Simulation summary

Task: estimate the r²SCAN+rVV10 result for a Sn (100)/ScGe2 (010) junction.
Answer: work of separation (WoS) 1.57 J m-2, shortest nearest-neighbour distance across the interface 2.71 angstrom and junction contact potential -1.05 eV

Task: estimate the HSE06 with spin-orbit coupling where it matters, at 300 K result for InGeSe [R-3m, no. 166].
Answer: m*_DOS,e (HSE06) 0.08 m₀

Q: What does r²SCAN+rVV10 give for 1L ZrS3/VSe2?
A: The unrelaxed work of separation W_sep is 0.285 J m-2, the vertical distance between the monolayer and the surface is 3.38 angstrom, the WF of the contact is 5.21 eV and the VL shift on addition of the two-dimensional layer is -0.0900 eV.

Q: What does r²SCAN+rVV10 give for a PdGa (100)/ferroelectric orthorhombic ZrO2 (100) junction (remark: this method failed a lab check: work of separation)?
A: The work of separation (WoS) is 0.902 J m-2.

Task: estimate the r²SCAN+rVV10 result for the Ta (110)/Sr-terminated SrZrO3 (010) interface (remark: this method failed a lab check: a work of adhesion's change between two substrates).
Answer: interfacial cleavage energy 1.41 J m-2, interfacial work of adhesion (bounded above by 2γ of the metal) 1.41 J m-2 and contact angle θ 120 degrees

Q: What does r²SCAN+rVV10 with HSE06 band edges give for KTaO3 (110) deposited on SrF2 (110)?
A: The barrier height for holes going from KTaO3 to SrF2 is 2.32 eV and the barrier height for electrons going from SrF2 to KTaO3 is -3.32 eV.

Task: estimate the r²SCAN+rVV10 result for an Ag (110)/ZrMo2O8 (001) junction (remark: this method failed a lab check: work of separation).
Answer: work of separation (WoS) 0.667 J m-2

Q: What does r²SCAN+rVV10 give for a ZrIr3 (100)/cubic TaN (100) junction?
A: The work of separation (WoS) is 4.50 J m-2, the shortest nearest-neighbour distance across the interface is 2.38 angstrom and the junction contact potential is 2.04 eV.

Q: What does r²SCAN+rVV10 give for a CoGa (110)/BP (110) junction (remark: this method failed a lab check: work of separation)?
A: The work of separation (WoS) is 2.10 J m-2.

Task: estimate the r²SCAN+rVV10 with HSE06 band edges result for Hf (0001)/HgCdTe2 (001) [zincblende (100)] (remark: this method failed a lab check: a barrier's change between two metals on one substrate).
Answer: n-type Schottky barrier height -0.381 eV and p-type Schottky barrier height 0.813 eV

Task: estimate the r²SCAN+rVV10 result for a Zn (0001)/KErS2 (0001) junction, lattice match 2.
Answer: shortest nearest-neighbour distance across the interface 3.38 angstrom and interface dipole 2.21 eV

Q: What does HSE06 + spin-orbit coupling give for ZnSe/GaAs on GaAs(110)?
A: The barrier height for holes going from ZnSe to GaAs is -0.956 eV, the calculated energy gap of ZnSe is 2.32 eV and the calculated energy gap of GaAs is 1.30 eV.
As measured, the interface of GaAs with ZnSe has a valence band offset of 0.96 eV (in size, varies up to 0.15 eV with processing).